Computed values

1. In3GaAs2Sb2 (Cm), (010) surface, 6.6 Å film: r2SCAN ionization potential 4.97 eV
2. Nb2CN (Imm2), (100) surface, 4.5 Å film: PBEsol work function φ 4.03 eV